When β-Ga2O3 (C2/m) with Nb on 4.17% of the Ga sites (1.6×10²¹ cm⁻³) (periodic array of neutral dopants, site beside 6 O, at the undoped r2SCAN lattice, site symmetry m, no spin-orbit coupling) is calculated with HSE06 on r2SCAN geometries (remark: this method missed its lab check; dopant states pin the Fermi level, so the carrier count is an estimate), the optical effective mass along a (undoped host with as many electrons in rigid bands) is 0.297 m_e, the optical effective mass along b (undoped host with as many electrons in rigid bands) is 0.296 m_e and the optical effective mass normal to a and b (undoped host with as many electrons in rigid bands) is 0.285 m_e. When β-Ga2O3 (C2/m) with Ce on 8.33% of the Ga sites (3.2×10²¹ cm⁻³) (periodic array of neutral dopants, site beside 6 O, at the undoped r2SCAN lattice, no spin-orbit coupling) is calculated with TASK on r2SCAN geometries (remark: the same calculation in HSE06 missed its lab check; dopant states pin the Fermi level, so the carrier count is an estimate), the optical effective mass along a (undoped host with as many electrons in rigid bands) is 0.369 m_e, the optical effective mass along b (undoped host with as many electrons in rigid bands) is 0.357 m_e and the optical effective mass normal to a and b (undoped host with as many electrons in rigid bands) is 0.348 m_e. When β-Ga2O3 (C2/m) with Ge on 1.67% of the Ga sites (6.3×10²⁰ cm⁻³) (periodic array of neutral dopants, site beside 4 O, at the undoped r2SCAN lattice, site symmetry m, no spin-orbit coupling) is calculated with TASK on r2SCAN geometries (remark: the same calculation in HSE06 missed its lab check; another form is close in energy, and other methods may prefer it), the optical effective mass along a (undoped host with as many electrons in rigid bands) is 0.421 m_e, the optical effective mass along b (undoped host with as many electrons in rigid bands) is 0.403 m_e and the optical effective mass normal to a and b (undoped host with as many electrons in rigid bands) is 0.396 m_e. We ran r²SCAN on β-Ga2O3 (C2/m) with Ti on 4.17% of the Ga sites (1.6×10²¹ cm⁻³) (periodic array of neutral dopants, site beside 6 O, at the undoped r2SCAN lattice, site symmetry m, no spin-orbit coupling) (remark: the same calculation in HSE06 missed its lab check; dopant states pin the Fermi level, so the carrier count is an estimate) and found that its optical effective mass along a (undoped host with as many electrons in rigid bands) is 0.302 m_e, its optical effective mass along b (undoped host with as many electrons in rigid bands) is 0.302 m_e and its optical effective mass normal to a and b (undoped host with as many electrons in rigid bands) is 0.291 m_e.